{"formula": "WMoN2", "sg": "P3m1", "xc": "PBEsol", "density [g/cm³]": 12.91, "mean distance to the nearest neighbour [Å]": 2.162, "lattice constant a [Å]": 2.835, "lattice constant c [Å]": 22.74}
{"formula": "Ti2CrNiO6", "sg": "R3, #146", "xc": "PBE+U", "net magnetic moment [μB/atom]": 0.20}